At the HSE06 hybrid DFT level, a lanthanum–copper defect pair (La<sub>Hf</sub>–Cu<sub>i</sub>) in monoclinic HfO<sub>2</sub> (charge -1, spin 1/2, about C1 symmetry, nucleus: O with 1 Cu at 1.94 Å, 2 Hf at 2.09 to 2.10 Å and 1 La at 2.42 Å, 1.94 Å from the atom with the most spin) (remark: this charge is never the stable one) shows an oxygen-17 hyperfine interaction tensor eigenvalue closest to zero of -14.4 MHz, an intermediate-magnitude principal value of the ¹⁷O hyperfine tensor of -14.8 MHz, a ¹⁷O HFC principal value A<sub>ii</sub> (greatest in magnitude) of -54.3 MHz and a core-polarisation term of the isotropic ¹⁷O HFCC of 10.7 MHz. At the HSE06 hybrid DFT level, Cr on Zr's site in monoclinic ZrO2 (P21/c) (charge +1, spin 1/2, about C1 symmetry, nucleus: O with 1 Cr at 1.78 Å and 2 Zr at 2.16 to 2.21 Å, 1.78 Å from the atom with the most spin) shows an oxygen-17 hyperfine interaction tensor eigenvalue closest to zero of 10.5 MHz, an intermediate-magnitude principal value of the ¹⁷O hyperfine tensor of 19.5 MHz, a ¹⁷O HFC principal value A<sub>ii</sub> (greatest in magnitude) of -20.7 MHz and a core-polarisation term of the isotropic ¹⁷O HFCC of 1.28 MHz. According to HSE06 hybrid DFT, a gold interstitial defect (Au<sub>i</sub>) in alpha-Al<sub>2</sub>O<sub>3</sub> (R-3c) (charge 0, spin 1/2, about C1 symmetry, nucleus: O with 3 Al at 1.82 to 1.95 Å and 1 Au at 2.23 Å, 2.23 Å from the atom with the most spin) (remark: this charge is never the stable one) has an oxygen-17 hyperfine interaction tensor eigenvalue closest to zero of -80.5 MHz, an intermediate-magnitude principal value of the ¹⁷O hyperfine tensor of -80.7 MHz, a ¹⁷O HFC principal value A<sub>ii</sub> (greatest in magnitude) of -156 MHz and a core-polarisation term of the isotropic ¹⁷O HFCC of 19.9 MHz.